DFT results

Compound; Symmetry; Functional; Remark; Result
Ca4PrO(BO3)3; Cm, No. 8; r²SCAN; signs depend on the cell's orientation; "second-order nonlinear coefficient d12 1.83 pm/V; second-order nonlinear coefficient d13 -1.32 pm/V; second-order nonlinear coefficient d32 1.30 pm/V; second-order nonlinear coefficient d33 -0.94 pm/V; second-order nonlinear coefficient d31 -0.32 pm/V; second-order nonlinear coefficient d11 -0.22 pm/V"
BaSe2S; P-421m; r²SCAN; signs depend on the cell's orientation; second-order nonlinear coefficient d14 -3.30 pm/V
Li3AlF6; Pna21; r²SCAN; signs depend on the cell's orientation; "second-order nonlinear coefficient d32 0.01 pm/V; second-order nonlinear coefficient d31 0.00 pm/V; second-order nonlinear coefficient d33 0.00 pm/V"
SrScSi4N7; P63mc, No. 186; r²SCAN; signs depend on the cell's orientation; "second-order nonlinear coefficient d33 -4.18 pm/V; second-order nonlinear coefficient d31 2.31 pm/V"